{"compound": "PdRh₅", "space_group": "P4/mmm", "method": "DFT (r2SCAN)", "formation energy per atom [eV per atom]": 0.03}
{"compound": "NbTiSc₂Ge₂", "space_group": "P-4m2", "system": "Y-for-Sc substitution, 1 in 8", "method": "hybrid DFT (HSE06)", "density of states N(E) averaged over approximately EF ± 0.4 eV [states/eV per atom]": 0.529}
{"compound": "ScLiI₄", "space_group": "C2/m", "method": "MS2", "remark": "doubtful", "average electron effective mass [m0]": 1.24}
{"compound": "BiLa₆Se₅", "space_group": "C2/m", "system": "Te-for-Se substitution (site 1 of 3), 1 in 15", "method": "MACE-MPA-0 (machine-learned potential)", "ΔE_sub [eV]": 0.92}